Calculated properties

r2SCAN molecular dynamics run on clean (100)-oriented tungsten surface, one impact of a neutral 15 eV He atom, incident along the normal, on a line that passes 1.16 Å from W at the top and 1.63 Å from W at the top, slab at 0 K (remark: one trajectory, not a mean) finished: deepest penetration of the helium projectile beneath the uppermost slab atom (negative if it stays above that atom) = 0.66 angstrom, minimum over time of the distance from the projectile to the nearest W atom = 1.23 angstrom, largest kinetic energy acquired by a recoiling W atom of the target = 2.12 eV